Simulation summary

According to CCSD(T)//ωB97X-D3(BJ), the protolysis reaction GaF₃(g) + (CH₃)₂NNH₂(g) → Ga(CH₃N(CH₃)NH)F₂(g) + HF(g) has a 298 K reaction enthalpy of 19.4 kJ/mol.
According to CCSD(T)//ωB97X-D3(BJ), the gas-phase protolysis of Si(CH₃)₃(N(CH₃)₂) by CH₃SH to Si(CH₃)₃(SCH₃) + HN(CH₃)₂ has a 298 K reaction enthalpy of -5.0 kJ/mol.
According to ωB97M-V//ωB97X-D3(BJ), the gas-phase ligand exchange WOF4 + Al(N(CH3)2)3 → WO(N(CH3)2)F3 + Al(N(CH3)2)2F (remark: not checked against measurements) has a 298 K reaction enthalpy of -74.4 kJ/mol, a Gibbs free energy of the products relative to the reactants at 100 °C and 1 bar of -86.5 kJ/mol, a Gibbs free energy of the products relative to the reactants at 200 °C and 1 bar of -89.2 kJ/mol, a Gibbs free energy of the products relative to the reactants at 300 °C and 1 bar of -91.8 kJ/mol and a Gibbs free energy of the products relative to the reactants at 400 °C and 1 bar of -94.4 kJ/mol.
At the PBE0-D3(BJ)//ωB97X-D3(BJ) level, the gas-phase protolysis Sc(NH2)2Cl + NH3 → Sc(NH2)3 + HCl (remark: the same calculation in ωB97M-V missed its lab check on transition metals' reaction enthalpies) shows a 298 K reaction enthalpy of 124.7 kJ/mol.
According to r2SCAN-D4//ωB97X-D3(BJ), the insertion ScCl₃(g) + SiHCl(g) → Sc(SiHCl₂)Cl₂(g) (remark: the same calculation in ωB97M-V missed its lab check on transition metals' reaction enthalpies; a species has a lower isomer; the bond is only partly broken in the product) has a 298 K reaction enthalpy of -144.4 kJ/mol.
According to CCSD(T)//ωB97X-D3(BJ), the protolytic elimination of HN(CH₃)₂ from SiH₃N(CH₃)₂ + CH₃CH(CH₃)OH to form SiH₃OCH(CH₃)₂ in the gas phase has a 298 K reaction enthalpy of -41.2 kJ/mol.
At the PW6B95-D3(BJ)//ωB97X-D3(BJ) level, the gas-phase protolysis MoO2Cl2 + HBr → MoO2BrCl + HCl (remark: the same calculation in ωB97M-V missed its lab check on transition metals' reaction enthalpies) shows a 298 K reaction enthalpy of -5.6 kJ/mol.
According to CCSD(T)//ωB97X-D3(BJ), the homogeneous gas reaction VCl₄ + CH₃ → VCl₃ + CH₃Cl (abstraction route) (remark: the same calculation in ωB97M-V missed its lab check on transition metals' reaction enthalpies) has a 298 K reaction enthalpy of -38.4 kJ/mol.
At the PBE0-D3(BJ)//ωB97X-D3(BJ) level, the gas-phase ligand exchange Ni(acac)2 + SiH3N(CH3)2 → Ni(N(CH3)2)(acac) + SiH3OC(CH3)(CHC(CH3)(O)) (acac: acetylacetonate) (remark: not checked against measurements; a ground state's spin is unsure) shows a 298 K reaction enthalpy of 117.0 kJ/mol.
At the PBE0-D3(BJ)//ωB97X-D3(BJ) level, the gas-phase oxidative addition RhCp(CO) + HF → RhHCpF(CO) (remark: the same calculation in ωB97M-V missed its lab check on transition metals' reaction enthalpies) shows a 298 K reaction enthalpy of -61.9 kJ/mol.
At the ωB97M-V//ωB97X-D3(BJ) level, the gas-phase protolysis Pt(MeCp)(CH3)3 + CH3SH → Pt(CH3S)(MeCp)(CH3)2 + CH4 (remark: this method missed its lab check on transition metals' reaction enthalpies) shows a 298 K reaction enthalpy of -70.9 kJ/mol, a Gibbs free energy of the products relative to the reactants at 100 °C and 1 bar of -55.3 kJ/mol, a Gibbs free energy of the products relative to the reactants at 200 °C and 1 bar of -51.7 kJ/mol, a Gibbs free energy of the products relative to the reactants at 300 °C and 1 bar of -48.2 kJ/mol and a Gibbs free energy of the products relative to the reactants at 400 °C and 1 bar of -44.8 kJ/mol.
According to PBE0-D3(BJ)//ωB97X-D3(BJ), the gas-phase ligand exchange Ni(acac)2 + AlI3 → Ni(acac)I + Al(acac)I2 (acac: acetylacetonate) (remark: not checked against measurements; a ground state's spin is unsure) has a 298 K reaction enthalpy of -125.0 kJ/mol.